Simulation summary

OFR2 gives a Pd substitutional on Nb (Pd_{Nb}) (site 2 of 2) in niobium diselenide in P6₃/mmc (1 in every 16 substituted) (remark: doubtful: it includes the strain energy of another functional's geometry) a substitution energy E_sub of 2.1 eV.
DFT-LDA predicts that a Te substitutional on Sb (Te_{Sb}) (site 3 of 3) in In₂Al₄As₃Sb₃ in P3m1 (1 in every 12 substituted) (remark: doubtful: it includes the strain energy of another functional's geometry) has a substitution energy E_sub of 0.0 eV.